formula  case  theory  remark  result
amorphous Si3N4 surface with 4.3 NH2 nm⁻² and 4.3 NH nm⁻²  reaction WF6 → WF5* + F* (opening one of the surface's Si-N bonds), 1.16 nm² periodic slab, gas held at 10 Pa  transition-state theory on optB88-vdW//r2SCAN+rVV10  r2SCAN+rVV10 missed its lab check on sticking probabilities; a higher saddle may lie on the way; an unconfirmed saddle; its edge-sharing tetrahedra may be unusually reactive; one patch of a glass that a learned potential made; the adsorbed molecule has a nearly broken bond; the product can fall back, so it assumes a further step that takes 1 s; the slab has a lower form; with estimated vibrations  log10 of the net rate per site in s⁻¹ at 150 °C, ignoring competing reactions 4.1; log10 of the net rate per site in s⁻¹ at 250 °C, ignoring competing reactions 2.8; log10 of the net rate per site in s⁻¹ at 350 °C, ignoring competing reactions 0.4; log10 of the net rate per site in s⁻¹ at 450 °C, ignoring competing reactions -1.3
amorphous SiO2 with 4.1 OH per nm²  reaction Mo(cht)(CO)3 → Mo(cht)(CO)2* + CO (Mo(cht)(CO)3 = tricarbonyl(cycloheptatriene)molybdenum) at a full inhibitor layer of bis(dimethylamino)dimethylsilane (bound by SiMe2(NMe2)2 + H* → SiC4H12N* + C2H7N; 2.1 per nm²), 1.45 nm² cell, gas at 10 Pa  transition-state theory on rev-vdW-DF2//r2SCAN+rVV10  not checked against measurements; an unconfirmed saddle; one patch of a glass that a learned potential made; other bonds change too; the slab has a lower form; with estimated vibrations  log10 of the net rate per site in s⁻¹ at 150 °C, ignoring competing reactions -22.0; log10 of the net rate per site in s⁻¹ at 250 °C, ignoring competing reactions -18.0; log10 of the net rate per site in s⁻¹ at 350 °C, ignoring competing reactions -15.3
clean Ru(0001) surface  reaction AlMe3 → AlMe2* + Me* (AlMe3 = trimethylaluminium) at a full inhibitor layer of bis(dimethylamino)dimethylsilane (bound by SiMe2(NMe2)2 → SiC6H17N2* + ½ H2; 1.9 per nm²), 1.57 nm² periodic slab, gas held at 10 Pa  transition-state theory on rev-vdW-DF2//r2SCAN+rVV10  not checked against measurements; from a constrained structure, not a true saddle; the inhibitors move aside, over an unknown barrier; the product can fall back, so it assumes a further step that takes 1 s; the top may be a constrained point on the way into the layer; with estimated vibrations  log10 of the net rate per site in s⁻¹ at 150 °C, ignoring competing reactions -4.7; log10 of the net rate per site in s⁻¹ at 250 °C, ignoring competing reactions -6.5; log10 of the net rate per site in s⁻¹ at 350 °C, ignoring competing reactions -7.8
a-Al2O3 with a surface OH coverage of 7.2 per nm²  reaction O-H* + WF6 → O-WF5* + HF at a full inhibitor layer of bis(dimethylamino)dimethylsilane (bound by SiMe2(NMe2)2 + H* → SiC4H12N* + C2H7N; 1.8 per nm²), less one molecule per cell,, 1.11 nm² periodic slab, gas held at 10 Pa  transition-state theory on HSE06-D3(BJ)//r2SCAN+rVV10  not checked against measurements; one patch of a glass that a learned potential made; other bonds change too; the slab has a lower form; with estimated vibrations  log10 of the net rate per site in s⁻¹ at 250 °C, ignoring competing reactions 2.0; log10 of the net rate per site in s⁻¹ at 400 °C, ignoring competing reactions 1.4; log10 of the net rate per site in s⁻¹ at 550 °C, ignoring competing reactions 1.1
bare W(110)  reaction SiMe3Cl → C3H8ClSi* + H* (by C-H scission; SiMe3Cl = chlorotrimethylsilane), 1.13 nm² cell, gas at 10 Pa  transition-state theory on optB88-vdW//r2SCAN+rVV10  r2SCAN+rVV10 missed its lab check on sticking probabilities; assumes that the H is carried off; with estimated vibrations  log10 of the net rate per site in s⁻¹ at 150 °C, ignoring competing reactions 1.9; log10 of the net rate per site in s⁻¹ at 250 °C, ignoring competing reactions 1.6; log10 of the net rate per site in s⁻¹ at 350 °C, ignoring competing reactions 1.4; log10 of the net rate per site in s⁻¹ at 450 °C, ignoring competing reactions 1.3